crystal & space group & system & method & remark & result \\
\hline
CdMnZnTe3 & Imm2 & (010) surface, 6.6 Å film & DFT (LDA) & - & largest single-site spin moment (m_max) 4.592 Bohr magnetons \\
ordered Ga0.5Al0.5N & P3m1 & (11-20) slab, 7.9 Å thick film & DFT (LDA) & - & computed direct gap E_g,dir 2.073 eV \\
wurtzite aluminum arsenide & - & - & r2SCAN+D3(BJ)-ATM & - & elastic constant C44 35.73 GPa \\
Ge5Si & P3m1 & neutral Ge-on-Si antisite, 24-atom cell, Ge-rich & DFT-r2SCAN & doubtful: it includes the strain energy of another functional's geometry & formation enthalpy 0.05 eV \\
AuAg2 & P-3m1 & indium replacing silver (In_Ag), 25% In substitution & DFT-PBE & - & lattice parameter along the a axis 3.030 angstrom; c-axis lattice parameter 7.136 angstrom; average of the 12 shortest interatomic distances from the doping site 3.038 angstrom; ΔV/V (per-atom volumes) 6.059 % \\
ordered Hf0.5Zr0.5N & P4/mmm & neutral hafnium vacancy (V_Hf), 32-atom supercell at -0.8% equibiaxial strain parallel to (001), pure elements as reservoirs & PET-OMat-S (machine-learned potential) & - & formation enthalpy 2.27 eV \\
CoFe & Imma & (010) surface, 7.9 Å film & DFT-PBEsol & - & specific surface energy 2.73 J/m^2 \\
Ge2SSe & Pmc21 & - & rev-vdW-DF2 & - & volume 22.1 Å3/atom \\